Simulation summary

compound, system, theory, remark, result
clean (110) facet of Cu, "reaction Ru(tmm)(CO)3 → Ru(CO)3* + tmm* (Ru(tmm)(CO)3 = tricarbonyl(trimethylenemethane)ruthenium) at a full inhibitor layer of (dimethylamino)trimethylsilane (bound by SiMe3(NMe2) → SiC5H14N* + ½ H2; 1.9 per nm²), less one molecule per cell,, supercell area 1.08 nm², p_gas = 10 Pa", transition-state theory on r²SCAN+rVV10, "not checked against measurements; from a constrained structure, not a true saddle; the product can fall back, so it assumes a further step that takes 1 s; with estimated vibrations", "log10 of the net rate per site in s⁻¹, ignoring competing reactions (150 °C) 2.6; log10 of the net rate per site in s⁻¹, ignoring competing reactions (250 °C) 3.2; log10 of the net rate per site in s⁻¹, ignoring competing reactions (350 °C) 2.8"
amorphous HfO2 bearing 6.7 fluorine atoms per square nanometer, "reaction [C4H9S]* + Ru(tmm)(CO)3 → [C4H9S]Ru(tmm)(CO)2* + CO (Ru(tmm)(CO)3 = tricarbonyl(trimethylenemethane)ruthenium) at a full inhibitor layer of butanethiol (bound by BuSH + F* → C4H9S* + HF; 4.2 per nm²), supercell area 1.19 nm², p_gas = 10 Pa", transition-state theory on r²SCAN+rVV10, not checked against measurements; an unconfirmed saddle; one patch of a glass that a learned potential made; the slab has a lower form; with estimated vibrations, "log10 of the net rate per site in s⁻¹, ignoring competing reactions (150 °C) -21.2; log10 of the net rate per site in s⁻¹, ignoring competing reactions (250 °C) -17.3; log10 of the net rate per site in s⁻¹, ignoring competing reactions (350 °C) -14.7"
"TiN (100), bare", "reaction Mo(CO)6 → Mo(CO)5* + CO* at a full inhibitor layer of bis(dimethylamino)dimethylsilane (bound by SiMe2(NMe2)2 → SiC4H12N* + C2H6N*; 1.1 per nm²), less one molecule per cell,, supercell area 1.78 nm², p_gas = 10 Pa", transition-state theory on rev-vdW-DF2//r²SCAN+rVV10, "not checked against measurements; from a constrained structure, not a true saddle; its electronic state is in doubt; with estimated vibrations", "Arrhenius activation energy of the reaction from the adsorbed state (250 °C) 0.24 eV; log10 of the rate constant of the reaction from the adsorbed state in s⁻¹ (250 °C) 10.8; log10 of the reverse rate constant in s⁻¹ (250 °C) 6.4; log10 of the forward rate per site in s⁻¹, ignoring the reverse reaction (250 °C) 4.2"
amorphous SiO2 with 4.1 OH/nm², "reaction AlH3(NMe3) → AlH3* + NMe3 (AlH3(NMe3) = trihydrido(trimethylamine)aluminium), supercell area 1.45 nm², p_gas = 10 Pa", transition-state theory on rev-vdW-DF2//r²SCAN+rVV10, this method missed its lab check on sticking probabilities; one patch of a glass that a learned potential made; the saddle may be that of another motion; the slab has a lower form, log10 of the rate constant of the reaction from the adsorbed state in s⁻¹ (250 °C) 4.9
(2×1)-O/W(110) with 1/2 ML of O at 3-fold sites, "MoOCl4 adsorbed, supercell area 1.13 nm², p_gas = 10 Pa", transition-state theory on r²SCAN+rVV10, not checked against measurements; a structure isn't fully relaxed; includes a rearrangement of the surface, "log10 of the equilibrium fractional coverage by the intact molecule, ignoring reactions (250 °C) 0.0"